DFT results

* a-HfO2 with a surface OH coverage of 6.7 per nm², (cyclopentadienyl)tris(dimethylamido)hafnium adsorbed on a full inhibitor layer of pyrrole (bound by pyrrole + OH* → C4H4N* + H2O; 3.3 per nm²), supercell area of 1.19 nm²: rev-vdW-DF2//r2SCAN+rVV10 (remark: not checked against measurements; one patch of a glass that a learned potential made) molecular adsorption energy (negative if bound) -0.87 eV
* an O vacancy in amorphous In-Ga-Zn oxide (In:Ga:Zn = 5:1:6), 162-atom sample no. 3: HSE06 (relaxed in HSE06) + transition-state theory with r2SCAN prefactors (remark: a learned potential made the glass; not checked against measurements; the highest saddle's energy is only estimated; corrected for the glass's own relaxation) log10 D (cm²/s) at 100 °C, q = +2 -22.2, log10 D (cm²/s) at 200 °C, q = +2 -18.1, log10 D (cm²/s) at 300 °C, q = +2 -15.4, log10 D (cm²/s) at 400 °C, q = +2 -13.5
* single Ti adatom on free-standing pristine monolayer 1H-WSe2 under 6% biaxial tensile strain, at its final position after adsorption: r2SCAN+rVV10 (remark: the spin state depends on the k-mesh) atomic moment of titanium by Hirshfeld analysis 2.01 μB, total magnetic moment 2 μB
* the reaction CH2NH* → CHNH* + H* on Si-terminated C49-TiSi2(021) (axes a < c < b): harmonic transition-state theory on optB88-vdW//rev-vdW-DF2 (remark: the same calculation in rev-vdW-DF2 missed its lab check on barriers; the surface itself rearranges) log10 of the forward rate constant in s⁻¹ at 200 °C 5.1, log10 of the forward rate constant in s⁻¹ at 300 °C 6.5, log10 of the forward rate constant in s⁻¹ at 400 °C 7.5
* beta-N4Si3 [P63/m, No. 176], Hf_i defect, at the energy minimum of the migration path: hybrid DFT (HSE06) (remark: the supercell may bias an open shell's anisotropy; not checked against measurements) lowest principal value of the elastic dipole tensor for q = +2, EF = E_VBM (positive = expansive) 5.7 eV, second-largest principal value of the elastic dipole tensor Pij at q = +2 with the Fermi level at the valence band edge (positive sign for expansion) 8.7 eV, largest eigenvalue of the defect force-dipole tensor at charge +2, with the Fermi level at the valence band edge (positive when the defect expands the lattice) 8.7 eV
* clean copper (100) surface, ordered monolayer of the thiol C2H6S (R-SH → RS* + ½ H2, R = ethyl), molecules packed at 3.94 per nm², 1 to a cell: optB88-vdW on rev-vdW-DF2 geometries (remark: this kind of calculation missed its lab check; without the metal adatoms that real thiolates bind; such changes were mostly too negative; noisy by about 0.05 eV) coating-induced work function change -1.77 eV
* additional tungsten atom in the amorphous Ta40W35Si25 matrix, largest interstitial voids as initial sites, relaxed, arithmetic mean over sites: PBEsol on r2SCAN geometries (remark: not checked against measurements; a learned potential made the glass; the glass settled further at some sites) solution energy with bulk tungsten as the reference state 1.37 eV
* pristine Mo(110), Mo(CO)6 adsorbed on a full inhibitor layer of pyrrole (bound by pyrrole → C4H4N* + ½ H2; 4.6 per nm²), less one molecule per cell,, supercell area of 1.54 nm²: optB88-vdW//r2SCAN+rVV10 (remark: not checked against measurements) molecular adsorption energy (negative if bound) -0.57 eV
* amorphous phase of In-Ga-Zn-O with 2:1:3 cation stoichiometry, O atom (bonded to 2 In, 1 Ga and 1 Zn; 2.94 Å from the defect) at an O vacancy holding one H (charge -1; as H on metal; the missing O was bonded to 1 In, 1 Ga and 2 Zn; nearest metals In at 1.9 Å, Ga at 1.9 Å, Zn at 2.4 Å, Zn at 2.4 Å and Zn at 3.4 Å): HSE06 on r2SCAN geometries (remark: such values missed their lab check; a learned potential made the glass; it may ionize in a larger cell; metals trap two of the electrons, and in HSE06 such forms are almost never as stable as charge +1) NQCC C_Q for ¹⁷O 2.69 MHz
* the reaction Ru(tmm)(CO)3* → Ru(CH2C(CH)CH2)(CO)3* + H* on Al-terminated RuAl(100) precovered with 1.9 tmm per nm², 1.61 nm² cell, tmm: trimethylenemethane: optB88-vdW//rev-vdW-DF2 (remark: the same calculation in rev-vdW-DF2 missed its lab check on clean surfaces' barriers; any barrier to entering the layer is left out) TS energy vs. gas-phase reactant -0.53 eV
* isolated neutral He–V atom pair, spin treatment: unrestricted, state: lowest found: scalar-relativistic LDA (remark: unlike r2SCAN's) number of spin-up minus spin-down electrons with the atoms 0.2 Å apart 1, number of spin-up minus spin-down electrons with the atoms 0.6 Å apart 1, number of spin-up minus spin-down electrons with the atoms 0.7 Å apart 1
* tetragonal ZrO2:In,Nb (P42/nmc, 6.25% In and 6.25% Nb relative to all cations), zero external stress, random alloy modelled by one Zr28In2Nb2O64 SQS: r2SCAN+rVV10 (remark: not checked against measurements) Hill-averaged bulk modulus 188 GPa, G_VRH 61 GPa